First-principles data

At the r2SCAN on r2SCAN+rVV10 geometries level, a surface Mo atom (bonded to 10 Mo, and to C of the adsorbate; level with the adsorbate-free surface's top heavy atom; one of 2 alike) beside the adsorbed product of the step GaMe3 → GaMe2* + Me* on pristine molybdenum (110) substrate (coverage 0.89 per nm²) (remark: the product may have lower forms) shows a ground-state Bader charge of Mo of 0.12 e and a net Bader charge of the core-ionized molybdenum atom, core-hole charge included of -0.31 e.